compound; symmetry; system; functional; remark; mean phonon-defect scattering rate (1.5 THz) [ns⁻¹]
ZnInGaO4; R3m; Ca on Ga's site, ordered model, charge -1, no free-carrier scattering, 1e20 defects/cm³; r2SCAN + T-matrix and Boltzmann transport; "this method missed its lab check on dopants that give free carriers; the defect's scattering is probably a little low; the real, disordered material conducts heat much less well"; 0.95